- ErSeF (Pnma, orthorhombic): r²SCAN mean Bader charge (Er) 2.10 e, mean Bader charge (Se) -1.29 e, mean Bader charge (F) -0.82 e
- Ni6Rh2Zn (C2/m, monoclinic): r²SCAN mean Bader charge (Ni) 0.06 e, mean Bader charge (Rh) -0.37 e, mean Bader charge (Zn) 0.37 e
- FeCo2Pt5 (Pbam, orthorhombic): r²SCAN mean Bader charge (Fe) 0.89 e, mean Bader charge (Co) 0.65 e, mean Bader charge (Pt) -0.44 e
- AgTe3 (I4/mmm, tetragonal): r2SCAN+rVV10 mean Bader charge (Ag) 0.22 e, mean Bader charge (Te) -0.07 e
- AgZnBr3 (C2/m, monoclinic): r2SCAN+rVV10 mean Bader charge (Ag) 0.52 e, mean Bader charge (Zn) 1.02 e, mean Bader charge (Br) -0.51 e
- C17H15BrOS (P2_1, monoclinic): r2SCAN+rVV10 mean Bader charge (C) 0.02 e, mean Bader charge (H) 0.05 e, mean Bader charge (O) -1.15 e, mean Bader charge (S) 0.10 e, mean Bader charge (Br) -0.09 e
- Hf2NiPt5 (Pbam, orthorhombic): r²SCAN mean Bader charge (Hf) 1.96 e, mean Bader charge (Ni) -0.04 e, mean Bader charge (Pt) -0.78 e
- CeZn2Al2 (I4/mmm): r²SCAN mean Bader charge (Ce) 1.40 e, mean Bader charge (Zn) -1.36 e, mean Bader charge (Al) 0.66 e
- K3Nb8O21 (P6_3/mcm, hexagonal): r²SCAN mean Bader charge (K) 0.89 e, mean Bader charge (Nb) 2.85 e, mean Bader charge (O) -1.21 e
- Mg5MnCl12 (C2/m, monoclinic): r2SCAN+U+rVV10 mean Bader charge (Mg) 1.74 e, mean Bader charge (Mn) 1.45 e, mean Bader charge (Cl) -0.84 e
- AgBi3O6 (P2/m, monoclinic): r²SCAN mean Bader charge (Ag) 1.11 e, mean Bader charge (Bi) 1.95 e, mean Bader charge (O) -1.16 e
- CsNa3TiO4 (P-1, triclinic): r²SCAN mean Bader charge (Cs) 0.80 e, mean Bader charge (Na) 0.86 e, mean Bader charge (Ti) 2.16 e, mean Bader charge (O) -1.39 e
- Nb4GeC2As (P-6m2, hexagonal): r²SCAN mean Bader charge (Nb) 1.45 e, mean Bader charge (Ge) -0.94 e, mean Bader charge (C) -1.86 e, mean Bader charge (As) -1.12 e
- Y2H4Se (R-3m, rhombohedral): r²SCAN mean Bader charge (Y) 1.96 e, mean Bader charge (H) -0.66 e, mean Bader charge (Se) -1.28 e
- TaP4S5Cl5 (P-1, triclinic): r2SCAN+rVV10 mean Bader charge (Ta) 2.56 e, mean Bader charge (P) 0.82 e, mean Bader charge (S) -0.62 e, mean Bader charge (Cl) -0.55 e
- FeNiP (P4/nmm, tetragonal): r²SCAN mean Bader charge (Fe) 0.65 e, mean Bader charge (Ni) 0.07 e, mean Bader charge (P) -0.73 e
- Al2RhBr8 (C2/m, monoclinic): r2SCAN+rVV10 mean Bader charge (Al) 2.35 e, mean Bader charge (Rh) 0.63 e, mean Bader charge (Br) -0.67 e
- Lu4Rh7Ge6 (Im-3m, cubic): r²SCAN mean Bader charge (Lu) 1.73 e, mean Bader charge (Rh) -0.78 e, mean Bader charge (Ge) -0.25 e
- C10H8BiCl3N2 (P-1): r2SCAN+rVV10 mean Bader charge (N) -1.36 e, mean Bader charge (H) 0.10 e, mean Bader charge (Bi) 1.75 e, mean Bader charge (C) 0.21 e, mean Bader charge (Cl) -0.65 e
- V(PO4)F (C2/c): r2SCAN+U mean Bader charge (V) 2.37 e, mean Bader charge (P) 3.90 e, mean Bader charge (O) -1.40 e, mean Bader charge (F) -0.69 e
- Fr3VBr6 (R-3c, rhombohedral): r2SCAN+U+rVV10 mean Bader charge (Fr) 0.86 e, mean Bader charge (V) 1.66 e, mean Bader charge (Br) -0.71 e
- Cs2ZnBr4 (Pnma): r2SCAN+rVV10 mean Bader charge (Cs) 0.86 e, mean Bader charge (Zn) 1.00 e, mean Bader charge (Br) -0.68 e
- RbKFe2Se4 (C2, monoclinic): r2SCAN+rVV10 mean Bader charge (Rb) 0.81 e, mean Bader charge (K) 0.84 e, mean Bader charge (Fe) 0.95 e, mean Bader charge (Se) -0.89 e
- AuAsOSe (P21): r²SCAN mean Bader charge (Au) 0.03 e, mean Bader charge (As) 1.40 e, mean Bader charge (O) -1.21 e, mean Bader charge (Se) -0.22 e
- Rh3Al (I4/mmm, tetragonal): r²SCAN mean Bader charge (Rh) -0.66 e, mean Bader charge (Al) 1.98 e
- Ti6ZnBi (Pm-3, cubic): r²SCAN mean Bader charge (Ti) 0.53 e, mean Bader charge (Zn) -1.55 e, mean Bader charge (Bi) -1.65 e
- C9H12O5 (P-1, triclinic): r2SCAN+rVV10 mean Bader charge (C) 0.52 e, mean Bader charge (H) 0.11 e, mean Bader charge (O) -1.19 e
- La3HfP5 (P63/mcm): r²SCAN mean Bader charge (La) 1.67 e, mean Bader charge (Hf) 1.74 e, mean Bader charge (P) -1.35 e
- bastnaesite cerium fluorocarbonate: r2SCAN+U mean Bader charge (Ce) 2.34 e, mean Bader charge (C) 2.39 e, mean Bader charge (O) -1.31 e, mean Bader charge (F) -0.79 e
- CrSnSbO6 (P-31c, trigonal): r2SCAN+U mean Bader charge (Cr) 1.89 e, mean Bader charge (Sn) 2.64 e, mean Bader charge (Sb) 3.08 e, mean Bader charge (O) -1.27 e
- Mg2Cr2O7 (P-1, triclinic): r2SCAN+U mean Bader charge (Mg) 1.77 e, mean Bader charge (Cr) 2.13 e, mean Bader charge (O) -1.11 e
- Rh4Ir5Pt (C2/m, monoclinic): r²SCAN mean Bader charge (Rh) 0.11 e, mean Bader charge (Ir) -0.04 e, mean Bader charge (Pt) -0.23 e